Calculations on monoclinic V2Sn3S10 in C2/m with PBEsol+DMFT yield a long-time d-shell moment in the paramagnet (maximum over sites) of 0.822 Bohr magnetons, a maximum short-time (τ = 0) d-shell moment of 1.893 Bohr magnetons and a quasiparticle mass renormalization of 1.652.
Calculations on the neutral Ga self-interstitial in rhombohedral Ba2Pd6GaAs in R-3m (periodic cell with 30 atoms) with DFT-PBEsol yield an average DOS within approximately ±0.4 eV of the Fermi level of 0.353 states/eV per atom.
With HSE06+D3, we obtain for a sheet of Mo2S3Te in P2/m (1 layer) a calculated E_g^dir of 2.054 eV.
With DFT-PBEsol, we obtain for the (0001) face of trigonal ZnIr2Sn2 in P-3m1 (11.0 Å slab) a WF of 4.31 eV.